1. Ni3Pt2Ga8 (Cmmm, No. 65): DFT-r2SCAN ratio of absorption cross-section to particle volume for a small sphere suspended in water at wavelengths of 400 to 700 nm 20 μm²/μm³, ratio of absorption cross-section to particle volume for a small sphere suspended in water at wavelengths of 700 to 1350 nm 3.9 μm²/μm³
2. Ti3Si4 (Cmcm, No. 63): DFT-r2SCAN ratio of absorption cross-section to particle volume for a small sphere suspended in water at wavelengths of 400 to 700 nm 12 μm²/μm³, ratio of absorption cross-section to particle volume for a small sphere suspended in water at wavelengths of 700 to 1350 nm 4.8 μm²/μm³
3. Y3Zr3NiTe2 (P-62m, No. 189): DFT-r2SCAN ratio of absorption cross-section to particle volume for a small sphere suspended in water at wavelengths of 400 to 700 nm 15 μm²/μm³, ratio of absorption cross-section to particle volume for a small sphere suspended in water at wavelengths of 700 to 1350 nm 6.2 μm²/μm³
4. Sc10RuAl3 (P63/mmc, No. 194): DFT-r2SCAN ratio of absorption cross-section to particle volume for a small sphere suspended in water at wavelengths of 400 to 700 nm 19 μm²/μm³, ratio of absorption cross-section to particle volume for a small sphere suspended in water at wavelengths of 700 to 1350 nm 5.0 μm²/μm³
5. CoRuAl2 (P4/mmm): DFT-r2SCAN ratio of absorption cross-section to particle volume for a small sphere suspended in water at wavelengths of 400 to 700 nm 21 μm²/μm³, ratio of absorption cross-section to particle volume for a small sphere suspended in water at wavelengths of 700 to 1350 nm 7.2 μm²/μm³
6. Zr3Ga (Pm-3m): DFT-r2SCAN ratio of absorption cross-section to particle volume for a small sphere suspended in water at wavelengths of 400 to 700 nm 14 μm²/μm³, ratio of absorption cross-section to particle volume for a small sphere suspended in water at wavelengths of 700 to 1350 nm 4.0 μm²/μm³
7. Mg4NiRh (I422, No. 97): DFT-r2SCAN ratio of absorption cross-section to particle volume for a small sphere suspended in water at wavelengths of 400 to 700 nm 20 μm²/μm³, ratio of absorption cross-section to particle volume for a small sphere suspended in water at wavelengths of 700 to 1350 nm 6.5 μm²/μm³
8. SrPdGe (P213, No. 198): DFT-r2SCAN ratio of absorption cross-section to particle volume for a small sphere suspended in water at wavelengths of 400 to 700 nm 20 μm²/μm³, ratio of absorption cross-section to particle volume for a small sphere suspended in water at wavelengths of 700 to 1350 nm 6.8 μm²/μm³
9. Sc4NiRh2Ag (R-3m): DFT-r2SCAN ratio of absorption cross-section to particle volume for a small sphere suspended in water at wavelengths of 400 to 700 nm 22 μm²/μm³, ratio of absorption cross-section to particle volume for a small sphere suspended in water at wavelengths of 700 to 1350 nm 7.8 μm²/μm³
10. Na3Hg2 (P42/mnm, No. 136): DFT-r2SCAN ratio of absorption cross-section to particle volume for a small sphere suspended in water at wavelengths of 400 to 700 nm 59 μm²/μm³, ratio of absorption cross-section to particle volume for a small sphere suspended in water at wavelengths of 700 to 1350 nm 3.6 μm²/μm³
11. Pd5Te6 (C2/m, No. 12): DFT-r2SCAN ratio of absorption cross-section to particle volume for a small sphere suspended in water at wavelengths of 400 to 700 nm 33 μm²/μm³, ratio of absorption cross-section to particle volume for a small sphere suspended in water at wavelengths of 700 to 1350 nm 2.6 μm²/μm³
12. Mg5Rh2Pd (Pbam, No. 55): DFT-r2SCAN ratio of absorption cross-section to particle volume for a small sphere suspended in water at wavelengths of 400 to 700 nm 19 μm²/μm³, ratio of absorption cross-section to particle volume for a small sphere suspended in water at wavelengths of 700 to 1350 nm 6.6 μm²/μm³